First-principles data

Crystal & Symmetry & Functional & Result \\
\hline
Ga2Zn2Au7 & C2/m, #12 & DFT-r2SCAN & states at Fermi level with spin-orbit coupling 0.27 per eV per atom \\
Ta4TiBa3O15 & Pc, #7 & DFT-r2SCAN & calculated least direct gap 3.35 eV; calculated band gap with spin-orbit coupling 2.88 eV \\